Computed values

With SCAN, we obtain for AlGa₂InSb₄ (space group I4̄) a formation energy per atom of -0.18 eV/atom.
With r2SCAN-L, we obtain for CuMo₄Ti (space group F4̄3m) a formation energy per atom of 0.40 eV/atom.
With SCAN+rVV10, we obtain for Cs3Cu2Cl3IBr (space group I-4m2) (remark: doubtful: it includes the strain energy of another functional's geometry) a formation energy per atom of -1.48 eV/atom.
Calculations on HfZrBa₂O₆ (space group P4/mmm) with PBEsol yield a formation energy per atom of -3.47 eV/atom.